Computed values

r2SCAN-D4/SMD//B3LYP-D4 predicts that the aqueous cleavage of the Ge-Si bond of Ge(SiH3)F2-SiH3 (a cluster model of SiGe) by HF2⁻ (3 further explicit waters, etchant at 1 mol/L, associative path) (remark: this method missed its lab check) has a Gibbs energy of the third intermediate relative to the separated reactants (adduct, 25 °C) of 53.8 kJ/mol, a Gibbs energy of the fourth transition state relative to the separated reactants (Ge-Si breaks, 25 °C) of 129.0 kJ/mol, a Gibbs energy of the fourth intermediate relative to the separated reactants (with the bond broken and a new group on the center, 25 °C) of 119.8 kJ/mol and a Gibbs energy of the product complex relative to the separated reactants (25 °C) of -30.6 kJ/mol.
PBE0-D3(BJ)/SMD//B3LYP-D4 predicts that the cleavage of the Ti–O bond by aqueous HF$_2$⁻ in the Ti(OH)$_3$-OTi(OH)$_3$ cluster model of TiO$_2$ (3 extra explicit H2O, [etchant] = 1 M, incoming ligand coordinates to the metal first) (remark: this method missed its lab check; includes the metal's uptake of water; the metal may hold too few waters; forms with a further bridge, which can be much lower, were left out) has a Gibbs energy of the third intermediate relative to the separated reactants (with the bond whole and a new group other than water on the metal, 25 °C) of -21.1 kJ/mol, a Gibbs energy of the fourth transition state relative to the separated reactants (Ti-O breaks, 25 °C) of -1.1 kJ/mol and a Gibbs energy of the product complex relative to the separated reactants (25 °C) of -22.9 kJ/mol.
PBE0-D3(BJ)/SMD//B3LYP-D4 gives the aqueous cleavage of the Si-O bond of SiF3-OSi(OH)3 (a cluster model of SiO2) by water (helped by NH4⁺) (3 additional explicit H₂O, etchant at 1 mol L⁻¹, associative reaction path) (remark: this method missed its lab check) a Gibbs energy of the third intermediate relative to the separated reactants (adduct, 25 °C) of 29.5 kJ/mol, a Gibbs energy of the fourth transition state relative to the separated reactants (Si-O breaks, 25 °C) of 41.7 kJ/mol and a Gibbs energy of the product complex relative to the separated reactants (25 °C) of 26.2 kJ/mol.
PBE0-D3(BJ)/SMD//B3LYP-D4 predicts that H$_3$PO$_4$-assisted hydrolysis of the Si–N bond in the silicon nitride cluster model Si(NH$_2$)F$_2$-NHSiH$_3$ in aqueous solution (3 additional explicit H₂O, etchant at 1 mol L⁻¹, associative reaction path) (remark: this method missed its lab check) has a Gibbs energy of the third intermediate relative to the separated reactants (adduct, 25 °C) of -49.5 kJ/mol, a Gibbs energy of the fourth intermediate relative to the separated reactants (adduct, 25 °C) of -54.8 kJ/mol, a Gibbs energy of the fifth transition state relative to the separated reactants (Si-O breaks, 25 °C) of 5.5 kJ/mol, a Gibbs energy of the fifth intermediate relative to the separated reactants (adduct, 25 °C) of -30.9 kJ/mol, a Gibbs energy of the sixth transition state relative to the separated reactants (Si-O forms, 25 °C) of 4.2 kJ/mol and a Gibbs energy of the sixth intermediate relative to the separated reactants (adduct, 25 °C) of -44.7 kJ/mol.
PBE0-D3(BJ)/SMD//B3LYP-D4 predicts that the cleavage of the Si–Ge bond by aqueous HF$_2$⁻ in the SiH(GeH$_3$)(OH)-GeH$_3$ cluster model of SiGe (3 additional explicit H₂O, etchant at 1 mol L⁻¹, associative reaction path) (remark: this method missed its lab check) has a Gibbs energy of the third intermediate relative to the separated reactants (with the bond broken and a new group on the center, 25 °C) of 43.5 kJ/mol and a Gibbs energy of the product complex relative to the separated reactants (25 °C) of -62.8 kJ/mol.
ωB97M-V/C-PCM//B3LYP-D4 predicts that the bond-cleaving attack of water, assisted by F⁻, on the Si–N bond of the Si3N4 cluster model SiF$_3$-NHSiH$_3$ in the aqueous phase (3 additional explicit H₂O, etchant at 1 mol L⁻¹, associative reaction path) (remark: this method missed its lab check) has a Gibbs energy of the third intermediate relative to the separated reactants (adduct, 25 °C) of -58.9 kJ/mol, a Gibbs energy of the fourth transition state relative to the separated reactants (Si-F breaks, 25 °C) of 14.1 kJ/mol, a Gibbs energy of the fourth intermediate relative to the separated reactants (adduct, 25 °C) of -21.4 kJ/mol, a Gibbs energy of the fifth transition state relative to the separated reactants (Si-O forms, 25 °C) of 5.2 kJ/mol, a Gibbs energy of the fifth intermediate relative to the separated reactants (adduct, 25 °C) of -25.0 kJ/mol and a Gibbs energy of the sixth transition state relative to the separated reactants (Si-N breaks and H transfer, 25 °C) of -13.9 kJ/mol.
LC-ωPBE-D3(BJ)/SMD//B3LYP-D4 predicts that acidic Si–N hydrolysis (cluster: Si(NH$_2$)$_3$-NHSi(CH$_3$)$_3$, model for: SiCN, etchant: aq. H$_3$O⁺) (3 additional explicit H₂O, etchant at 1 mol L⁻¹, associative reaction path) (remark: this method missed its lab check) has a Gibbs energy of the third intermediate relative to the separated reactants (adduct, 25 °C) of -90.8 kJ/mol, a Gibbs energy of the fourth intermediate relative to the separated reactants (adduct, 25 °C) of -41.6 kJ/mol, a Gibbs energy of the fifth transition state relative to the separated reactants (H transfer, 25 °C) of -38.9 kJ/mol, a Gibbs energy of the fifth intermediate relative to the separated reactants (adduct, 25 °C) of -68.6 kJ/mol and a Gibbs energy of the product complex relative to the separated reactants (25 °C) of -120.6 kJ/mol.
LC-ωPBE-D3(BJ)/SMD//B3LYP-D4 gives the oxidative attack of aqueous H$_2$O$_2$, accompanied by the H$_3$O⁺ ion, on the In–As bond of the In(OH)$_2$(H$_2$O)-AsH$_2$ cluster representing InAs (3 additional explicit water molecules, 1 M preassociated etchant, stepwise oxidation) (remark: this method missed its lab check; includes the metal's uptake of water; the metal may hold too few waters) a Gibbs energy of the third intermediate relative to the separated reactants (with the bond whole and a new group other than water on the metal after the oxidant has split, 25 °C) of -340.4 kJ/mol and a Gibbs energy of the product complex relative to the separated reactants (25 °C) of -345.9 kJ/mol.
LC-ωPBE-D3(BJ)/SMD//B3LYP-D4 predicts that the aqueous cleavage of the Si-N bond of Si(OH)3-NHSiH3 (a cluster model of silicon nitride) by HO2⁻ (keeping its O-O bond) (3 further explicit waters, etchant at 1 mol/L, associative path) (remark: this method missed its lab check) has a Gibbs energy of the third intermediate relative to the separated reactants (adduct, 25 °C) of 21.1 kJ/mol and a Gibbs energy of the product complex relative to the separated reactants (25 °C) of -20.2 kJ/mol.
PBE0-D3(BJ)/SMD//B3LYP-D4 predicts that the aqueous cleavage of the Si-O bond of SiF3-OAs(OH)2 (a cluster model of arsenic-doped oxide) by HF2⁻ (3 further explicit waters, etchant at 1 mol/L, associative path) (remark: this method missed its lab check) has a Gibbs energy of the third intermediate relative to the separated reactants (adduct, 25 °C) of -19.4 kJ/mol, a Gibbs energy of the fourth transition state relative to the separated reactants (Si-F forms and H transfer, 25 °C) of 7.9 kJ/mol, a Gibbs energy of the fourth intermediate relative to the separated reactants (adduct, 25 °C) of -16.2 kJ/mol, a Gibbs energy of the fifth intermediate relative to the separated reactants (adduct, 25 °C) of -34.2 kJ/mol, a Gibbs energy of the sixth transition state relative to the separated reactants (Si-O breaks, 25 °C) of -15.2 kJ/mol and a Gibbs energy of the product complex relative to the separated reactants (25 °C) of -42.8 kJ/mol.
DLPNO-CCSD(T)/CBS//B3LYP-D4 plus ωB97M-V/SMD solvation predicts that the cleavage by aqueous HF$_2$⁻ of the Si–N bond in the hydrogen-rich nitride or polysilazane cluster model SiH(NH$_2$)$_2$-NHSiH$_3$ (3 additional explicit H₂O, etchant at 1 mol L⁻¹, associative reaction path) (remark: this method missed its lab check) has a Gibbs energy of the third intermediate relative to the separated reactants (adduct, 25 °C) of 21.6 kJ/mol, a Gibbs energy of the fourth transition state relative to the separated reactants (Si-N breaks, 25 °C) of 33.4 kJ/mol and a Gibbs energy of the product complex relative to the separated reactants (25 °C) of -43.4 kJ/mol.
r2SCAN-D4/SMD//B3LYP-D4 predicts that H$_2$SO$_4$-assisted hydrolysis of the Si–N bond in the silicon nitride cluster model SiF$_3$-NHSiH$_3$ in aqueous solution (with 3 extra water molecules treated explicitly, 1 mol L⁻¹ preassembled etchant, via an associative pathway) (remark: this method missed its lab check) has a Gibbs energy of the third intermediate relative to the separated reactants (adduct, 25 °C) of -32.3 kJ/mol, a Gibbs energy of the fourth intermediate relative to the separated reactants (adduct, 25 °C) of -16.2 kJ/mol, a Gibbs energy of the fifth transition state relative to the separated reactants (Si-O breaks and H transfer, 25 °C) of 6.4 kJ/mol, a Gibbs energy of the fifth intermediate relative to the separated reactants (adduct, 25 °C) of -18.1 kJ/mol and a Gibbs energy of the product complex relative to the separated reactants (25 °C) of -38.2 kJ/mol.
r2SCAN-D4/SMD//B3LYP-D4 gives Si-Si scission by HF$_2$⁻(aq) (Si model cluster: SiHF$_2$-SiH$_3$) (3 additional explicit H₂O, etchant at 1 mol L⁻¹, associative reaction path) (remark: this method missed its lab check) a Gibbs energy of the third intermediate relative to the separated reactants (with the bond broken and a new group on the center, 25 °C) of 15.4 kJ/mol and a Gibbs energy of the product complex relative to the separated reactants (25 °C) of -140.3 kJ/mol.
r2SCAN-D4/SMD//B3LYP-D4 predicts that the cleavage of the Ti–O bond by aqueous HF$_2$⁻ in the TiF$_3$-OTi(OH)$_3$ cluster model of TiO$_2$ (3 extra explicit H2O, [etchant] = 1 M, incoming ligand coordinates to the metal first) (remark: this method missed its lab check; includes the metal's uptake of water; the metal may hold too few waters; forms with a further bridge, which can be much lower, were left out) has a Gibbs energy of the third intermediate relative to the separated reactants (with the bond whole and a new group other than water on the metal, 25 °C) of -82.8 kJ/mol, a Gibbs energy of the fourth transition state relative to the separated reactants (Ti-O breaks, 25 °C) of -42.1 kJ/mol and a Gibbs energy of the product complex relative to the separated reactants (25 °C) of -79.1 kJ/mol.
r2SCAN-D4/SMD//B3LYP-D4 gives the reaction of the SiO$_2$ model cluster Si(OH)F$_2$-OSiH$_3$ with two molecules of HF in water that breaks the Si–O bond (with 3 extra water molecules treated explicitly, 1 mol L⁻¹ preassembled etchant, via an associative pathway) (remark: this method missed its lab check; a structure keeps a stray imaginary mode) a Gibbs energy of the third intermediate relative to the separated reactants (adduct, 25 °C) of 6.8 kJ/mol.
r2SCAN-D4/SMD//B3LYP-D4 predicts that aqueous Si-O scission with NH$_3$ as the etching species (Si(OSiH$_3$)F$_2$-OSiH$_3$ cluster for SiO$_2$) (3 additional explicit H₂O, etchant at 1 mol L⁻¹, associative reaction path) (remark: this method missed its lab check) has a Gibbs energy of the third intermediate relative to the separated reactants (adduct, 25 °C) of 39.2 kJ/mol, a Gibbs energy of the fourth transition state relative to the separated reactants (Si-O breaks, 25 °C) of 43.5 kJ/mol and a Gibbs energy of the product complex relative to the separated reactants (25 °C) of 19.7 kJ/mol.
r2SCAN-D4/SMD//B3LYP-D4 gives the aqueous cleavage of the B-N bond of B(OH)2-NHBH2 (a cluster model of boron nitride) by H3PO4 (3 additional explicit H₂O, etchant at 1 mol L⁻¹, associative reaction path) (remark: this method missed its lab check) a Gibbs energy of the third intermediate relative to the separated reactants (adduct, 25 °C) of 50.0 kJ/mol, a Gibbs energy of the fourth transition state relative to the separated reactants (B-N breaks and H transfer, 25 °C) of 64.1 kJ/mol and a Gibbs energy of the product complex relative to the separated reactants (25 °C) of 0.5 kJ/mol.
LC-ωPBE-D3(BJ)/SMD//B3LYP-D4 gives the aqueous-phase water attack that breaks the Si-O bond of the Si oxynitride model cluster Si(NH$_2$)$_2$(OH)-OSiH$_3$ (associative reaction in pure water with 3 more waters included explicitly) (remark: this method missed its lab check) a Gibbs energy of the third intermediate relative to the separated reactants (adduct, 25 °C) of -28.7 kJ/mol, a Gibbs energy of the fourth transition state relative to the separated reactants (Si-O breaks, 25 °C) of 30.4 kJ/mol and a Gibbs energy of the product complex relative to the separated reactants (25 °C) of -21.1 kJ/mol.
LC-ωPBE-D3(BJ)/SMD//B3LYP-D4 predicts that Si-Si scission by F⁻(aq) (Si model cluster: SiHF$_2$-SiH$_3$) (3 additional explicit H₂O, etchant at 1 mol L⁻¹, associative reaction path) (remark: this method missed its lab check) has a Gibbs energy of the third intermediate relative to the separated reactants (with the bond broken and a new group on the center, 25 °C) of 49.6 kJ/mol and a Gibbs energy of the product complex relative to the separated reactants (25 °C) of -116.5 kJ/mol.
LC-ωPBE-D3(BJ)/SMD//B3LYP-D4 predicts that the aqueous cleavage of the Sb-O bond of Sb(OH)2-OSb(OH)2 (a cluster model of the native oxide of a III-V compound of Sb) by F⁻ (3 additional explicit H₂O, etchant at 1 mol L⁻¹, associative reaction path) (remark: this method missed its lab check) has a Gibbs energy of the third intermediate relative to the separated reactants (adduct, 25 °C) of 62.9 kJ/mol and a Gibbs energy of the product complex relative to the separated reactants (25 °C) of 40.9 kJ/mol.
r2SCAN-D4/SMD//B3LYP-D4 gives the aqueous cleavage of the Si-N bond of SiF3-N(SiH3)2 (a cluster model of silicon nitride) by NH2OH (by its O) (3 further explicit waters, etchant at 1 mol/L, associative path) (remark: this method missed its lab check) a Gibbs energy of the third intermediate relative to the separated reactants (adduct, 25 °C) of 12.9 kJ/mol, a Gibbs energy of the fourth transition state relative to the separated reactants (Si-N breaks, 25 °C) of 20.1 kJ/mol and a Gibbs energy of the product complex relative to the separated reactants (25 °C) of -45.8 kJ/mol.
ωB97M-V/SMD//B3LYP-D4 gives aqueous-phase silicon–nitrogen bond cleavage by HF with participation of H$_3$O⁺ in hydrogen-rich nitride or polysilazane modeled as the SiH(NH$_2$)$_2$–NHSiH$_3$ cluster (with 3 extra water molecules treated explicitly, 1 mol L⁻¹ preassembled etchant, via an associative pathway) (remark: this method missed its lab check) a Gibbs energy of the third intermediate relative to the separated reactants (adduct, 25 °C) of -140.5 kJ/mol, a Gibbs energy of the fourth transition state relative to the separated reactants (Si-N breaks, 25 °C) of -122.6 kJ/mol and a Gibbs energy of the product complex relative to the separated reactants (25 °C) of -144.8 kJ/mol.
PBE0-D3(BJ)/SMD//B3LYP-D4 gives Si-O bond breaking in silicon oxynitride (modeled by the cluster Si(NHSiH$_3$)(OSiH$_3$)(OH)-OSiH$_3$) by H2O with assistance from H$_3$PO$_4$ in aqueous solution (3 additional explicit H₂O, etchant at 1 mol L⁻¹, associative reaction path) (remark: this method missed its lab check) a Gibbs energy of the third intermediate relative to the separated reactants (adduct, 25 °C) of 78.4 kJ/mol, a Gibbs energy of the fourth transition state relative to the separated reactants (Si-O breaks, 25 °C) of 80.2 kJ/mol and a Gibbs energy of the product complex relative to the separated reactants (25 °C) of 28.8 kJ/mol.
DLPNO-CCSD(T)/CBS//B3LYP-D4 plus ωB97M-V/SMD solvation gives the splitting of the silicon–oxygen bond in Si(OH)F$_2$-OH by an F⁻ ion in water (3 additional explicit H₂O, etchant at 1 mol L⁻¹, associative reaction path) (remark: this method missed its lab check) a Gibbs energy of the third intermediate relative to the separated reactants (adduct, 25 °C) of 28.1 kJ/mol and a Gibbs energy of the fourth transition state relative to the separated reactants (Si-O breaks, 25 °C) of 29.0 kJ/mol.
ωB97M-V/SMD//B3LYP-D4 predicts that the reaction Sn(CH$_3$)(OH)$_2$-OSn(OH)$_2$CH$_3$ + HF (aqueous Sn–O cleavage, tin-oxo resist cluster model) (3 extra explicit H2O, [etchant] = 1 M, incoming ligand coordinates to the metal first) (remark: this method missed its lab check; includes the metal's uptake of water; the metal may hold too few waters; forms with a further bridge, which can be much lower, were left out) has a Gibbs energy of the third intermediate relative to the separated reactants (with the bond whole and a new group other than water on the metal, 25 °C) of -22.1 kJ/mol and a Gibbs energy of the product complex relative to the separated reactants (25 °C) of -23.1 kJ/mol.
ωB97M-V/C-PCM//B3LYP-D4 predicts that the cleavage of the Ge–Sn bond by aqueous HF$_2$⁻ in the Ge(OH)$_3$-SnH$_3$ cluster model of GeSn (3 additional explicit H₂O, etchant at 1 mol L⁻¹, associative reaction path) (remark: this method missed its lab check) has a Gibbs energy of the third intermediate relative to the separated reactants (with the bond broken and a new group on the center, 25 °C) of 77.7 kJ/mol, a Gibbs energy of the fourth transition state relative to the separated reactants (2 H transfers, 25 °C) of 82.6 kJ/mol and a Gibbs energy of the product complex relative to the separated reactants (25 °C) of -8.5 kJ/mol.
ωB97M-V/SMD//B3LYP-D4 predicts that the aqueous cleavage of the Al-O bond of Al(OH)2(H2O)-OSi(OH)3 (a cluster model of a silicate of Al) by two HF (3 extra explicit H2O, [preassociated etchant] = 1 M, via initial coordination of the entering group to the metal) (remark: this method missed its lab check; includes the metal's uptake of water; the metal may hold too few waters; forms with a further bridge, which can be much lower, were left out) has a Gibbs energy of the third intermediate relative to the separated reactants (with the bond whole and a new group other than water on the metal, 25 °C) of -67.6 kJ/mol, a Gibbs energy of the fourth transition state relative to the separated reactants (Al-O breaks, 25 °C) of -58.3 kJ/mol and a Gibbs energy of the product complex relative to the separated reactants (25 °C) of -75.6 kJ/mol.
ωB97M-V/SMD//B3LYP-D4 predicts that the aqueous cleavage of the Si-O bond of Si(CH(CH3)2)(OH)2-OSiH3 (a cluster model of a low-k film or a silane's monolayer) by HF with H3O⁺ (3 further explicit waters, etchant at 1 mol/L, its parts already together, associative path) (remark: this method missed its lab check) has a Gibbs energy of the third intermediate relative to the separated reactants (adduct, 25 °C) of 42.3 kJ/mol and a Gibbs energy of the product complex relative to the separated reactants (25 °C) of 10.2 kJ/mol.
r2SCAN-D4/SMD//B3LYP-D4 predicts that Si–N bond scission by aqueous HF/H$_3$PO$_4$ in the SiN_x model cluster Si(NHSiH$_3$)$_2$F-NHSiH$_3$ (with 3 extra water molecules treated explicitly, 1 mol L⁻¹ preassembled etchant, via an associative pathway) (remark: this method missed its lab check) has a Gibbs energy of the third intermediate relative to the separated reactants (adduct, 25 °C) of -26.0 kJ/mol, a Gibbs energy of the fourth transition state relative to the separated reactants (2 H transfers, 25 °C) of -23.1 kJ/mol, a Gibbs energy of the fourth intermediate relative to the separated reactants (adduct, 25 °C) of -53.2 kJ/mol, a Gibbs energy of the fifth transition state relative to the separated reactants (Si-N breaks, 25 °C) of -19.3 kJ/mol and a Gibbs energy of the product complex relative to the separated reactants (25 °C) of -53.2 kJ/mol.
r2SCAN-D4/SMD//B3LYP-D4 gives aqueous-phase Si–N bond breaking by H$_3$PO$_4$ in silicon nitride modeled by the SiF$_3$-NHSiH$_3$ cluster (3 additional explicit H₂O, etchant at 1 mol L⁻¹, associative reaction path) (remark: this method missed its lab check) a Gibbs energy of the third intermediate relative to the separated reactants (adduct, 25 °C) of -38.3 kJ/mol, a Gibbs energy of the fourth transition state relative to the separated reactants (Si-N breaks and 3 H transfers, 25 °C) of 0.5 kJ/mol and a Gibbs energy of the product complex relative to the separated reactants (25 °C) of -50.1 kJ/mol.
ωB97M-V/SMD//B3LYP-D4 predicts that the aqueous cleavage of the Si-N bond of Si(SiH3)(NH2)2-NHSiH3 (a cluster model of silicon-rich nitride) by HF2⁻ (3 additional explicit H₂O, etchant at 1 mol L⁻¹, associative reaction path) (remark: this method missed its lab check) has a Gibbs energy of the third intermediate relative to the separated reactants (adduct, 25 °C) of 23.2 kJ/mol, a Gibbs energy of the fourth transition state relative to the separated reactants (H transfer, 25 °C) of 32.0 kJ/mol, a Gibbs energy of the fourth intermediate relative to the separated reactants (adduct, 25 °C) of 29.6 kJ/mol, a Gibbs energy of the fifth transition state relative to the separated reactants (Si-N breaks, 25 °C) of 33.8 kJ/mol and a Gibbs energy of the product complex relative to the separated reactants (25 °C) of -42.3 kJ/mol.
LC-ωPBE-D3(BJ)/SMD//B3LYP-D4 gives the aqueous cleavage of the Ge-N bond of Ge(OH)3-NH2 (a cluster model of the oxidised surface of a nitride of Ge) by OH⁻ (3 further explicit waters, etchant at 1 mol/L, associative path) (remark: this method missed its lab check) a Gibbs energy of the third intermediate relative to the separated reactants (adduct, 25 °C) of -10.7 kJ/mol, a Gibbs energy of the fourth transition state relative to the separated reactants (Ge-N breaks, 25 °C) of -4.5 kJ/mol and a Gibbs energy of the product complex relative to the separated reactants (25 °C) of -22.0 kJ/mol.